Computed values

With transition-state theory on RPBE//r2SCAN+rVV10, we obtain for the reaction O-AlMe2* + MeOH → O-AlMe(OMe)* + CH4 (co-reactant's ligand exchange; following O-H* + AlMe3 → O-AlMe2* + CH4; the grafted Al is bonded to one O and one OH of the surface) on α-cristobalite SiO2(101) slab with 4.9 single Si–OH groups per square nanometer of surface (cell area 1.63 nm²) (remark: r2SCAN+rVV10 missed its lab check on barriers) a decadic logarithm of the unimolecular rate constant (s⁻¹) for reaction of the adsorbed complex at 100 °C of 4.2, a decadic logarithm of the unimolecular rate constant (s⁻¹) for reaction of the adsorbed complex at 200 °C of 5.8, a decadic logarithm of the unimolecular rate constant (s⁻¹) for reaction of the adsorbed complex at 300 °C of 6.9 and a decadic logarithm of the unimolecular rate constant (s⁻¹) for reaction of the adsorbed complex at 400 °C of 7.7.